DFT results

Task: estimate the r2SCAN meta-GGA result for Pt5Au in P4/mmm (-2.4% biaxial strain in the (001) plane).
Answer: strain component in the direction normal to (001) 3.576 %

Q: What does r2SCAN meta-GGA give for CdGeN2 in #122 (+1.6% equibiaxial strain in (001))?
A: The strain component in the direction normal to (001) is -2.408 %.

Q: What does r2SCAN meta-GGA give for AgCu2AsTe4 in #121 (-0.8% equibiaxial strain in (001))?
A: The strain component in the direction normal to (001) is 1.095 %.

Task: estimate the r2SCAN meta-GGA result for tetragonal SiS2 in I-42d (-1.6% biaxial strain in the (001) plane).
Answer: strain component in the direction normal to (001) 1.715 %

Task: estimate the DFT (PBEsol) result for TiGeO4 in #119 (+1.2% equibiaxial strain in (001)).
Answer: strain component in the direction normal to (001) -1.330 %

Q: What does r2SCAN meta-GGA give for kesterite Cu2ZnSnS4 (-1.2% equibiaxial strain in (001))?
A: The strain component in the direction normal to (001) is 1.475 %.

Task: estimate the r2SCAN meta-GGA result for chalcopyrite MgSiN2 (+1% equibiaxial strain in (001)).
Answer: strain component in the direction normal to (001) -1.546 %

Task: estimate the HSE06 hybrid DFT result for Sr2CuInO3S in P4/nmm (-0.8% biaxial strain in the (001) plane).
Answer: strain component in the direction normal to (001) 0.793 %